{"compound": "hydroxylated (1̄11) surface of monoclinic HfO₂ with 2.3 terminal and 2.3 bridging OH groups per nm²", "system": "surface Hf atom (bonded to 6 O, and to I of the adsorbate; 1.8 Å below the adsorbate-free surface's top heavy atom) beside the adsorbed product of the step O-H* + O-HfI3* → (O)2HfI2* + HI (earlier: HfI4 binds at O-H and loses I as HI), coverage = 0.76/nm2", "method": "PBEsol ΔSCF on r²SCAN+rVV10 geometries", "remark": "its lab check passed, but had no case like this; the product may have lower forms; less sure for a transition metal in a compound", "Hf 4f7/2 core-level shift with respect to the substrate line [eV]": 0.03}
{"compound": "amorphous SiO2 with 4.1 Si-CH3 per nm²", "system": "Hf atom (in HfI3; bonded to 3 I, and to O of the surface) of reacted HfI4 (split into HfI3 (on O) and I (on Si)), coverage 0.69 per nm²", "method": "HSE06 ΔSCF on r²SCAN+rVV10 geometries", "remark": "not checked against measurements; one small patch, and a learned potential made the glass; other products may be lower; less sure for a transition metal in a compound", "XPS chemical shift of Hf 4f7/2 vs. Hf bonded to 4 I in HfI₄(g) [eV]": -1.18}